Calculated properties

PBEsol on rescaled r2SCAN geometries predicts that a free-standing 0.47 nm diameter [100] nanowire of cubic OsSi [Pm3̄m, cubic] (longitudinal transport at 300 K, one 4-atom Os₂Si₂ unit per period) (remark: not checked against measurements; run without spin, though it may be magnetic) has a ballistic conductance (Fermi level shifted by -0.2 eV) of 3.24 G₀, a ballistic conductance (Fermi level shifted by -0.1 eV) of 2.59 G₀, a ballistic conductance (Fermi level shifted by +0.1 eV) of 4.00 G₀ and a ballistic conductance (Fermi level shifted by +0.2 eV) of 4.56 G₀.
PBEsol + non-self-consistent spin-orbit coupling on rescaled r2SCAN geometries predicts that a free-standing 0.96 nm diameter [110] nanowire of tetragonal Al₃Zr [I4/mmm, tetragonal] (Strukturbericht D0₂₃, 24 atoms per translational repeat, stoichiometry Al₁₈Zr₆, at 300 K, longitudinal current) (remark: not checked against measurements; functionals differ widely on its moments) has a ballistic conductance (Fermi level shifted by -0.2 eV) of 2.85 G₀, a ballistic conductance (Fermi level shifted by -0.1 eV) of 1.78 G₀, a ballistic conductance (Fermi level shifted by +0.1 eV) of 4.52 G₀ and a ballistic conductance (Fermi level shifted by +0.2 eV) of 3.92 G₀.